Computed values

| Formula | Symmetry | Case | Functional | Result |
|---|---|---|---|---|
| Zn2Si3O8 | P4332 | - | r2SCAN meta-GGA | calculated density 4.60 g/cm^3; cohesion energy 5.55 eV/atom |
| Bi2 Ca5 I6 Mg2 Te1 | P3m1, no. 156 | - | HSE06 hybrid DFT | calculated bandgap energy 1.91 eV |
| Al3 Ge1 N5 Zn1 (10-3) | P2₁, no. 4 | - | r2SCAN meta-GGA | surface energy σ 2.12 J/m^2 |
| Cd1 O2 Rb2 | Cm, no. 8 | NM calculation | r2SCAN meta-GGA | calculated density 4.56 g/cm^3; cohesion energy 2.70 eV/atom |